DFT results

Compound	Space group	Case	Theory	Remark	Result
beta-Ga2O3	C2/m, #12	rhenium replacing gallium, charge +4, on the Ga site with 4 O at 1.84 to 1.87 Å, atom: Ga with 6 O at 1.90 to 2.33 Å, 3.7 Å from the defect	DFT (r2SCAN)	-	Bader charge of Ga (ground state) 1.99 e; change in the Bader charge of Ga (from the perfect crystal) -0.01 e
clean GaN(10-10)	-	surface Ga atom (bonded to 3 N, and to 2 F of the adsorbate; level with the adsorbate-free surface's top heavy atom) beside intact adsorbed MoF6, coverage = 1.01/nm2	r2SCAN on r2SCAN+rVV10 geometries	-	Bader charge of Ga (ground state) 1.78 e; Bader charge of Ga (with the core hole, counting its charge) 2.09 e
zinc-blende GaP	F-43m	Tc on Ga's site, charge 0, atom: Ga with 4 P at 2.36 to 2.38 Å, 3.9 Å from the defect	DFT (r2SCAN)	-	Bader charge of Ga (ground state) 0.78 e; change in the Bader charge of Ga (from the perfect crystal) -0.02 e
cubic GaAs	-	defect pair of tin replacing gallium and a missing arsenic atom, net charge 0 e	DFT (r2SCAN)	the vacancy's electrons may be shared out unevenly	Bader charge of Ga (mean over 2 atoms 2.7 Å from the defect's centre) 0.46 e; Bader charge of Ga (one atom 3.2 Å from the defect's centre) 0.60 e; Bader charge of As (mean over 3 atoms 3.3 Å from the defect's centre) -0.70 e; Bader charge of As (mean over 2 atoms 3.8 Å from the defect's centre) -0.64 e; Bader charge of As (mean over 4 atoms 4.1 Å from the defect's centre) -0.66 e; Bader charge of Ga (mean over 2 atoms 4.2 Å from the defect's centre) 0.66 e